First-principles data

When an excess Li atom in non-crystalline Ta3N5 (EF halfway between the valence and conduction band edges) is calculated with PBEsol on r²SCAN geometries (remark: not checked against measurements; a learned potential made the glass), the most stable charge state is 1 e.